{"formula": "monoclinic CaSF6", "sg": "C2/m, #12", "xc": "MS1", "remark": "doubtful: it includes the strain energy of another functional's geometry", "E_f [eV/atom]": -2.21}
{"formula": "monoclinic CsK2Au3C6", "sg": "C2/m, #12", "xc": "r2SCAN+rVV10", "remark": "doubtful", "conduction-band effective mass [m_e]": 0.40}
{"formula": "tetragonal Mg6CdAl", "sg": "P4/mmm, #123", "xc": "r2SCAN", "bulk modulus B0 [GPa]": 47}
{"formula": "β-Cr2N", "sg": "P-31m, #162", "xc": "r2SCAN+rVV10", "electronic density of states near the Fermi level (within about 0.2 eV) [states/eV per atom]": 0.978}
{"formula": "ZnHgAs2P2", "sg": "C2", "case": "C2 order with 83% unlike pairs", "xc": "PBEsol", "E_f [eV/atom]": 0.01}
{"formula": "trigonal CsKTeSe", "sg": "P3m1, #156", "case": "using the CsRbTeSe cell parameters", "xc": "rSCAN", "conduction-band effective mass [m_e]": 0.34}
{"formula": "cubic Lu3Si", "sg": "Pm-3m, #221", "xc": "HSE12", "electronic density of states near the Fermi level (within about 0.4 eV) [states/eV per atom]": 0.815}
{"formula": "tetragonal Ti4Ru5Al", "sg": "P4/mmm, #123", "case": "uniaxial [100] strain of -1.2%", "xc": "PBEsol", "electronic density of states near the Fermi level (within about 0.2 eV) [states/eV per atom]": 0.252, "strain energy Es [meV atom⁻¹]": 2.701, "axial stress under uniaxial loading (tensile positive) [GPa]": -4.828}
{"formula": "trigonal HfTi5C4", "sg": "P3m1, #156", "xc": "PET-OMat-S (machine-learned potential)", "E_f [eV/atom]": -0.72}
{"formula": "monoclinic Li2GeTe3", "sg": "Cm, #8", "case": "Cm ordered phase", "xc": "PBEsol", "cell volume per atom [Å³/atom]": 26.4}
{"formula": "orthorhombic Cr3Fe5", "sg": "Cmmm, #65", "xc": "PET-OMat-S (machine-learned potential)", "cell volume per atom [Å³/atom]": 11.0}
{"formula": "MgAl2O4 spinel", "case": "uniaxial [111] strain of +0.75%", "xc": "HSE06", "589 nm reflectivity [%]": 5.819, "index of refraction at 589 nm": 1.636, "589 nm extinction coefficient": 0.000, "index of refraction at 193 nm": 1.792, "193 nm extinction coefficient": 0.000, "expt.": "unstrained MgAl2O4 (cubic spinel, Fd-3m): refractive index 1.72 (ceramic)"}